At the r2SCAN level, Cr1 N4 Ti4 [I4/m, #87] (+1.2% (001) biaxial strain) shows a density of states N(E) averaged over approximately E$_F$ ± 0.2 eV of 0.497 states/eV per atom, a DOS spin polarization near E$_F$ of -16.09 %, a largest atomic spin magnetic moment of 2.267 μ_B, an elastic strain energy of 3.698 meV per atom and an avg. in-plane stress (+ = tension) of 3.705 GPa.
According to MS-B86bl, ZrPtAl [P-62m] (-3% uniaxial strain along [1-100], other dimensions held) (remark: doubtful: the average over energy may be far from the value at the Fermi level itself, and can even change the other way) has a density of states N(E) averaged over approximately E$_F$ ± 0.2 eV of 0.648 states/eV per atom.
According to PBEsol, Cu3Ag2Sn [Amm2] has a density of states N(E) averaged over approximately E$_F$ ± 0.2 eV of 0.298 states/eV per atom.
At the LDA level, Au1 Mn5 Pt4 [P4/mmm, #123] (remark: not the ground state) shows a density of states N(E) averaged over approximately E$_F$ ± 0.2 eV of 0.591 states/eV per atom and a largest atomic spin magnetic moment of 3.914 μ_B.
At the GFN1-xTB (tight binding) level, a 2D form of Mo2 Re1 S8 W1 (+2% uniaxial strain along the shortest lattice vector) shows a density of states N(E) averaged over approximately E$_F$ ± 0.2 eV of 0.308 states/eV per atom, an elastic strain energy of 2.755 meV per atom and a uniaxial stress (tension positive) of 1.521 N/m.
According to HISS, La3 Mn2 N3 P2 [I4/mmm, #139] has a density of states N(E) averaged over approximately E$_F$ ± 0.2 eV of 0.078 states/eV per atom, a DOS spin polarization near E$_F$ of -25.89 % and a largest atomic spin magnetic moment of 2.420 μ_B.
According to r2SCAN, Co3 Cu1 Pt3 [Cm, #8] ([001], [010] shear strain component = +6.75%) has a density of states N(E) averaged over approximately E$_F$ ± 0.2 eV of 0.697 states/eV per atom, a DOS spin polarization near E$_F$ of -58.06 % and a largest atomic spin magnetic moment of 2.103 μ_B.
According to HSE06, Co2 Cu1 Pt1 [P4mm, #99] has a density of states N(E) averaged over approximately E$_F$ ± 0.2 eV of 0.331 states/eV per atom, a DOS spin polarization near E$_F$ of -31.74 % and a largest atomic spin magnetic moment of 2.222 μ_B.
According to r2SCAN+D3(BJ)-ATM, La2 Sn2 Zr1 [Immm, #71] has a density of states N(E) averaged over approximately E$_F$ ± 0.2 eV of 0.860 states/eV per atom.
According to HSE06, NiAs-type ScTe [P6$_3$/mmc, #194] ([1-100], [11-20] shear strain component = +2.25%) has a density of states N(E) averaged over approximately E$_F$ ± 0.2 eV of 0.476 states/eV per atom.
According to r2SCAN, Cr1 Pd3 [I4/mmm, #139] (under 10 GPa) has a density of states N(E) averaged over approximately E$_F$ ± 0.2 eV of 1.151 states/eV per atom, a DOS spin polarization near E$_F$ of 67.80 % and a largest atomic spin magnetic moment of 3.411 μ_B.
At the LDA level, In3AlNP3 [Amm2] (on the lattice of Ga3AlNP3) shows a density of states N(E) averaged over approximately E$_F$ ± 0.2 eV of 0.067 states/eV per atom.
According to AM05, C4 Nb1 V5 [P4/m, #83] has a density of states N(E) averaged over approximately E$_F$ ± 0.2 eV of 0.540 states/eV per atom.
According to LDA, Au1 Si1 Y1 [P6$_3$/mmc, #194] has a density of states N(E) averaged over approximately E$_F$ ± 0.2 eV of 0.390 states/eV per atom.
At the PBEsol level, hcp Rh [P6$_3$/mmc, #194] shows a density of states N(E) averaged over approximately E$_F$ ± 0.2 eV of 1.653 states/eV per atom.
According to WC, Br2 I4 Nb1 Rb2 [I4/mmm, #139] (remark: doubtful: a missing or small moment may come from starting with too little spin, or none) has a density of states N(E) averaged over approximately E$_F$ ± 0.2 eV of 1.037 states/eV per atom.